Calculated properties

hydroxylated monoclinic HfO2(-111), with 2.3 terminal OH and 2.3 bridging OH per nm², surface O atom (bonded to 2 Hf, and to Al of the adsorbate; accepting an H bond from O; 0.6 Å below the adsorbate-free surface's top heavy atom) beside intact adsorbed AlEt3, coverage 0.76 per nm² by r²SCAN+rVV10 (remark: a bond of the surface opens) => shortest bond length O-Hf 2.09 Å, longest bond length O-Hf 2.17 Å, bond length O-Al (to the adsorbate) 1.83 Å, hydrogen-bond length from H to its acceptor (accepted from O) 1.68 Å